First-principles data

According to TASK, Sb on Si's site near the interface of pseudomorphic Si0.75Ge0.25 on Si(001) (2.1 Å from the interface 1 plane, in Si₀.₇₅Ge₀.₂₅, coordinated to 4 Si) (remark: one site in one model; shallow levels aren't counted) has a stable charge state across the Si₀.₇₅Ge₀.₂₅ band gap of 1 e.
At the HISS level, a Si dangling bond (backed by two Si and one Ge) with added F near the interface of nitrided SiO2 on Si0.75Ge0.25(110) strained to Si (d_int = 0.7 Å (in Si₀.₇₅Ge₀.₂₅, from interface #1)) (remark: one site in one model; shallow levels aren't counted; a lower structure may be missing) shows a stable charge state across the Si₀.₇₅Ge₀.₂₅ band gap of 0.00 e.